Simulation summary

amorphous Si2N2O surface with 1.7 NH2/nm², 3.4 OH/nm² and 3.4 NH/nm², etch step (*NH)2(*O)Si(OH) + HF(g) + H2O(g) → (*NH)2SiF(OH) + *OH + H2O(g) (HF breaking the Si-O back bond, with H2O as the proton's relay), at the Si atom initially bonded to two O (1.62, 1.66 Å) and two N (1.70, 1.73 Å), 1.66 Å bond cleaved, 1.18 nm² surface cell by r2SCAN+rVV10 (remark: its edge-sharing tetrahedra may be unusually reactive; one patch of a glass that a learned potential made; one site of one small amorphous model; the surface is metastable, as it has a lower form) => zero-point energy correction to the reaction energy from separated reactants to separated products 0.09 eV
amorphous indium-gallium oxide (1:1 In:Ga), O atom (of a hydroxyl; neighbours Ga at 2.10 Å (which has 5 O), In at 2.19 Å (6 O), In at 2.28 Å (6 O); H at 0.975 Å; 0.98 Å from the defect) at interstitial H (charge +1; as a hydroxyl; nearest metals In at 2.5 Å, Ga at 2.7 Å, In at 2.7 Å, In at 2.8 Å and Ga at 2.9 Å), broadening width 1 eV, energies corrected to reproduce the experimental peak in ZnO by r2SCAN with a full core hole (remark: not checked against measurements; a learned potential made the glass) => oxygen K-shell absorption cross-section σ at the spectrum's only peak 1.21 Mb
amorphous indium-gallium oxide (1:5 In:Ga), O atom (bonded to 1 In and 2 Ga; 3.09 Å from the defect) at an O vacancy (charge 0; the missing O was bonded to 4 Ga; nearest metals Ga at 1.9 Å, Ga at 1.9 Å, Ga at 2.4 Å, Ga at 2.8 Å and Ga at 3.1 Å) by LAK on r2SCAN geometries (remark: such values missed their lab check; a learned potential made the glass; includes a lasting rearrangement of the glass) => ¹⁷O quadrupolar coupling constant C_Q 4.80 MHz
amorphous indium-gallium oxide (3:1 In:Ga), O atom (neighbours Ga at 1.85 Å (which has 4 O), Ga at 1.94 Å (5 O), In at 2.09 Å (5 O); 2.83 Å from the defect) at an O vacancy holding one H (charge +1; as H on metal; the missing O was bonded to 3 In; nearest metals In at 2.2 Å, In at 2.5 Å, In at 2.6 Å, In at 2.8 Å and Ga at 3.0 Å) by LAK on r2SCAN geometries (remark: such values missed their lab check; a learned potential made the glass) => ¹⁷O quadrupolar coupling constant C_Q 5.31 MHz, EFG tensor asymmetry 0.09